Simulation summary

rev-vdW-DF2//r2SCAN+rVV10 run on otherwise saturated H/Si(110) surface, reaction GeH3SiH3(g) → GeH2SiH3* + H* (dissociative adsorption) at two bonded surface atoms (bare Si and bare Si), 1.25 nm² cell (remark: not checked against measurements) finished: ΔE_ads of the pre-reaction complex (negative when bound) = -0.55 eV, reaction energy relative to the separated reactants = -2.38 eV
HSE06-D3(BJ)//r2SCAN+rVV10 with a ωB97M-V cluster correction run on (101)-oriented SiO2 in the alpha-cristobalite phase with 4.9 surface F atoms per nm², etch step (*O)3SiF + HF(g) → (*O)2SiF2 + *OH (HF breaking the Si-O back bond), 1.63 nm² cell (remark: not checked against measurements) finished: ΔE_ads prior to reaction (< 0 when bound) = -0.18 eV, reaction energy from separated reactants to product = 0.14 eV
rev-vdW-DF2//r2SCAN+rVV10 run on clean Si0.5Ge0.5(001)-2×1, strained to the lattice of Si (−2.0%), reaction GeH4(g) → GeH3* + H* (dissociative adsorption) at the two atoms of one dimer (bare Si and bare Si), 2.36 nm² cell (remark: not checked against measurements; one random arrangement of the alloy) finished: adsorption energy of the reactant before it reacts (negative values mean binding) = -0.47 eV, reaction energy relative to the separated reactants = -2.03 eV
HSE06-D3(BJ)//r2SCAN+rVV10 run on clean Ge(001)-2×1, reaction BCl3(g) → BCl2* + Cl* (dissociative adsorption; the two halves go to neighbouring atoms of two dimers in one row) at whichever two nearby dimer atoms give the lowest path (bare Ge and bare Ge), 2.56 nm² cell (remark: not checked against measurements) finished: adsorption energy of the reactant before it reacts (negative values mean binding) = -1.08 eV, reaction energy relative to the separated reactants = -1.37 eV